DFT results

compound; method; remark; E_a relative to separately adsorbed reactants [eV]
conversion of surface-bound cyclo[C(CHCH2)CHCHCHCH] to cyclo[C(CHCH)CHCHCHCH] by O adatoms, with OH* as co-product, on Rh(100); optB88-vdW//rev-vdW-DF2; the same calculation in rev-vdW-DF2 missed its lab check; 1.33